Simulation summary

At the r2SCAN + spin-orbit coupling level, negative charge carriers (e⁻) in orthorhombic calcium metaplumbate shows a (S²σ/τ)_max at T = 300 K of 2.8 ×10¹⁰ W/(m K² s), a (S²σ/τ)_max at T = 600 K of 7.8 ×10¹⁰ W/(m K² s) and a (S²σ/τ)_max at T = 900 K of 14 ×10¹⁰ W/(m K² s).

At the DFT (r2SCAN) level, Yb4OCl6 (P63mc) (at T = 300 K) shows a median mean free path Λ of thermal energy carriers of 16 nm, a median phonon group velocity (heat-carrying modes) of 1.5 km s⁻¹ and a median lifetime of heat-carrying phonons of 10 ps.

According to r2SCAN + spin-orbit coupling, holes in Ag2ZnSiS4 (Pc) has a thermopower S with 1e+18 carriers/cm³ at 300 K of 517 μV K⁻¹, a thermopower S with 1e+19 carriers/cm³ at 300 K of 323 μV K⁻¹, a thermopower S with 1e+20 carriers/cm³ at 300 K of 165 μV K⁻¹ and a thermopower S with 1e+21 carriers/cm³ at 300 K of 94 μV K⁻¹.

At the r2SCAN+rVV10 level, YSiTe3 (P-31m) shows a mean vibrational wavenumber of the Y sublattice of 132 cm-1, a mean vibrational wavenumber of the Si sublattice of 331 cm-1 and a mean vibrational wavenumber of the Te sublattice of 99 cm-1.